rev-vdW-DF2 predicts that HgF (space group Fm-3m) has a formation energy of -0.89 eV per atom. In the lab, Hg2F2 (I4/mmm) shows a formation enthalpy of -485.34 kJ/mol (298 K). DFT-r2SCAN predicts that Cu3Au4Pt (space group No. 47) has a formation energy of -0.04 eV per atom. RPA@PBEsol predicts that TaFe4Au (space group F-43m) (remark: doubtful: it includes the strain energy of another functional's geometry) has a formation energy of -0.04 eV per atom. r2SCAN-L predicts that Cu3SrO4 (space group No. 65) (remark: doubtful: it includes the strain energy of another functional's geometry) has a formation energy of -1.30 eV per atom. MACE-MPA-0 (machine-learned potential) predicts that HfSbS4 (space group No. 12) (remark: doubtful: it includes the strain energy of another functional's geometry) has a formation energy of -0.83 eV per atom. DFT-HSE06 gives Al2Mo3 (space group No. 127) (remark: doubtful: it includes the strain energy of another functional's geometry) a formation energy of 0.02 eV per atom. DFT-HSE06 gives Zn2TlKP2 (space group No. 164) (remark: doubtful: it includes the strain energy of another functional's geometry) a formation energy of -0.30 eV per atom. DFT-r2SCAN gives In4PdSc5 (space group No. 123) a formation energy of -0.62 eV per atom. BEEF-vdW predicts that AlCoRuTa (space group No. 47) (remark: doubtful: it includes the strain energy of another functional's geometry) has a formation energy of -0.45 eV per atom. DFT (LDA) gives Mo3S4Te2 (space group No. 156) (remark: doubtful: it includes the strain energy of another functional's geometry) a formation energy of -0.72 eV per atom. mBEEF gives ordered VPtSe2.5Te1.5 (space group No. 156) (spin-polarized, FM) (remark: doubtful: it includes the strain energy of another functional's geometry) a formation energy of -0.45 eV per atom. DFT (LDA) gives AuSrSe2 (space group No. 12) (remark: doubtful: the cells may differ in a second way, such as a distortion that only some of them made, so their differences needn't come from the stated change) a formation energy of -0.81 eV per atom. HSE06+D3(BJ) predicts that TaS2 (space group Fmm2) (started as Cmm2) has a formation energy of -1.28 eV per atom. Experiment gives TaS2 (phase not stated) a formation enthalpy of -84.6 kcal/mol (298 K). PET-OMat-S (machine-learned potential) predicts that Cu5Rh (space group No. 123) has a formation energy of 0.04 eV per atom. WC predicts that CaSnSeO6 (space group P312) (remark: doubtful: it includes the strain energy of another functional's geometry) has a formation energy of -1.60 eV per atom. TM gives Sr2Mg2SiGe (space group Ima2) (remark: doubtful: it includes the strain energy of another functional's geometry) a formation energy of -0.51 eV per atom. DFT (LDA) predicts that WSrF6 (space group No. 166) (remark: doubtful: it includes the strain energy of another functional's geometry) has a formation energy of -3.05 eV per atom. DFT-r2SCAN gives ordered KIn0.5Ga0.5Sb (space group No. 8) a formation energy of -0.46 eV per atom. DFT (LDA) gives Pt7Zr4Ge6 (space group No. 229) (remark: doubtful: it includes the strain energy of another functional's geometry) a formation energy of -0.76 eV per atom. MS-B86bl predicts that NaRuFeP2 (space group I-4m2) has a formation energy of -0.43 eV per atom. DFT-PBEsol gives CdAg6Ge (space group No. 123) a formation energy of 0.00 eV per atom. MACE-MPA-0 (machine-learned potential) predicts that Y6Ga2N (space group Fm-3m) has a formation energy of -0.64 eV per atom. DFT-HSE06 gives InZnAsSe (space group No. 160) a formation energy of -0.58 eV per atom. DFT-r2SCAN predicts that Sr2SnPtO6 (space group Fm-3m) has a formation energy of -2.04 eV per atom.